| Formula | Symmetry | Method | Absorption cross section per particle volume (C_abs/V) for a small sphere immersed in water, 400 to 700 nm [μm²/μm³] | Absorption cross section per particle volume (C_abs/V) for a small sphere immersed in water, 700 to 1350 nm [μm²/μm³] |
|---|---|---|---|---|
| Ca3Ni4Zn4 | I-43m | r2SCAN meta-GGA | 27 | 5.0 |